MACE-MPA-0 (machine-learned potential) predicts that an atomically thin sheet of TiOCl (titanium(III) oxychloride) [Pmmn] (1 ML) (remark: doubtful: it includes the strain energy of another functional's geometry) has a formation energy from the elements of -2.47 eV/atom. HSE06@PBE gives a neutral antimony vacancy in L-antimony(III) oxyfluoride (24-site supercell) (remark: doubtful) a theoretical largest energy gap near the Fermi level of 1.463 eV. r2SCAN+D3(BJ) predicts that an atomically thin sheet of InGa5Te6 [Cm] (2-layer) has an ionisation energy of 5.15 eV. PBE0@PBE predicts that ordered InSe0.5S0.5(100) [Pmn21] (d_slab = 8.2 Å) has a theoretical VBM–CBM gap of 2.83 eV. GGA-PBE predicts that ordered Zn0.5Cd0.5SnO3 [R3] (remark: doubtful: it includes the strain energy of another functional's geometry) has a formation energy from the elements of -1.34 eV/atom. PET-MAD-S 1.6 (machine-learned potential) gives substitutional silver on the palladium site in Pd2Al3 [C2/m] ((11-20)-oriented, in-plane biaxial strain of -1.5%, 1 of 12 sites doped) an energy of substitution of 1.91 eV. PBE+D3(BJ) predicts that an atomically thin sheet of SrZrTe6 [Amm2] (1 ML) has a cleavage energy E_cl of 0.54 J m⁻². PBE+D3(BJ) gives NaCl-type aluminum arsenide(001) (d_slab = 7.9 Å) a workfunction of 4.78 eV. r²SCAN gives Ta substituting for Nb (site 2 of 2) in LaYNb2O8 [C2] (1 in 4) (remark: doubtful: it includes the strain energy of another functional's geometry) an energy of substitution of -1.11 eV. SevenNet-0 (machine-learned potential) gives monoclinic InGaO3(100) [C2/m] (d_slab = 12.7 Å) a γ_surf of 0.37 J m⁻². HSE06@PBE predicts that the (10-10) face of Cs2ZrF6 (cesium hexafluorozirconate) [P-3m1] (d_slab = 16.1 Å) has an electron affinity χ of 0.54 eV. PBE+D3(BJ) predicts that AlBNP(010) [Cm] (d_slab = 6.1 Å) (remark: doubtful: it includes the strain energy of another functional's geometry) has a γ_surf of 1.02 J m⁻². r²SCAN predicts that an atomically thin sheet of BAs (boron arsenide) [Fmm2] (2-layer) (remark: doubtful: the cell's symmetry or starting geometry may have kept it from a lower structure) has an ionisation energy of 4.99 eV. GGA-PBEsol predicts that CoNi2Si6(001) [Immm] (d_slab = 22.6 Å) has a mean density of states in a window of roughly ±0.2 eV centred on E_F of 0.162 states/eV per atom. GGA-PBEsol gives a neutral Sb vacancy (site 3 of 3) in Ga2Al2AsSb3 [Pm] (32-atom cell, from the pure elements) a defect formation enthalpy ΔH_f of 2.36 eV. PET-MAD-S 1.6+D3(BJ) (machine-learned potential) predicts that Zn3SSeTe [Cm] (remark: without LO-TO splitting) has a highest optical phonon frequency at Γ of 305 1/cm. r2SCAN+SOC gives NaTh3(111) [Pm-3m] (d_slab = 11.4 Å) a γ_surf of 0.87 J m⁻². LDA gives eta-AuSn4 [Ccce] a formation energy from the elements of -0.14 eV/atom. In experiments on AuSn4 (η, Aea2), the formation enthalpy is -38.7 kJ/mol, or -0.0802 eV/atom (273 K). GGA-PBE gives Cd3CoSe4 [Amm2] a calculated density of 5.357 g/cm³, a mean NN distance of 2.547 Å, a unit-cell parameter a of 4.267 Å, a b-axis length of 8.553 Å, a c of 12.10 Å and a mean nearest-neighbour (NN) distance of selenium for a coordination number of 4 of 2.621 Å. PBEsol+D3(BJ) predicts that an atomically thin sheet of ordered AlSe0.5S0.5 [P63mc] (3-layer) (remark: doubtful) has an ionisation energy of 5.71 eV. GGA-PBEsol predicts that alpha-quartz germanium dioxide(0001) [P3221] (d_slab = 19.0 Å) has an ionisation energy of 8.35 eV. HSE06 gives a (001)-oriented slab of CsCl (cesium chloride) (~14 Å thick, outermost Cs replaced by Tl) a theoretical VBM–CBM gap of 4.52 eV. LDA gives ordered MoS0.75Te1.25 [Cm] a theoretical largest energy gap near the Fermi level of 0.492 eV and a theoretical E_LUMO − E_HOMO of 0.492 eV. r²SCAN predicts that Hf2TiNiSi4 [Pm] has a mean nearest-neighbour (NN) distance of titanium for a coordination number of 8 of 2.702 Å and a mean nearest-neighbour (NN) distance of hafnium for a coordination number of 8 of 2.746 Å.